{"formula": "GdZn2Al2", "sg": "#139", "xc": "PBEsol+U+SOC", "DOS within ~0.2 eV of EF [states/eV per atom]": 0.262, "largest local spin magnetic moment μ_spin [μB]": 6.890, "largest absolute orbital contribution to an atom's magnetic moment [μB]": 0.002}
{"formula": "NiCu7", "sg": "#225", "xc": "AM05", "DOS within ~0.2 eV of EF [states/eV per atom]": 0.330}